Calculated properties

We ran LC-ωPBE-D3(BJ)/SMD//B3LYP-D4 on the wet-etch hydrolysis of the Si-N bond in the nitride cluster model Si(NHSiH₃)₂F-NHSiH₃ of silicon nitride by water with acetic acid help (3 extra explicit H2O, [etchant] = 1 M, associative alternative to the lowest pathway found) (remark: this method missed its lab check; ωB97M-V's Si-N barriers are far below those from measured etch rates) and found that its Gibbs energy of activation at 25 °C taken as the largest increase from the reactants or any preceding minimum is 50.7 kJ mol⁻¹.
We ran ωB97M-V/C-PCM//B3LYP-D4 on joint attack of aqueous HF and H₃O⁺ on cluster-modeled low-k organosilicate (Si(OH)₂F-CH₃) with Si-C bond rupture (associative mechanism, 3 additional explicit waters, preformed etchant complex at 1 mol/L) (remark: this method missed its lab check) and found that its Gibbs energy of activation at 25 °C taken as the largest increase from the reactants or any preceding minimum is 156.8 kJ mol⁻¹ and its log10 of the Eyring rate constant per bond (s⁻¹) at 25 °C and 1 M preassociated etchant is -14.7.